Simulation summary

MgCu2In [Fm-3m]
functional: DFT-PBEsol
calculated band gap: 0.00 eV

Sr2YScAu4Zn4 [C2/m]
functional: DFT-HSE06
calculated band gap: 0.00 eV

MoRuAl4 (010) [Cmmm], 4.2-Å-thick slab
functional: DFT-r2SCAN
calculated band gap: 0.00 eV

ScAu2AgGa2 [P-3m1]
functional: DFT-r2SCAN
calculated band gap: 0.00 eV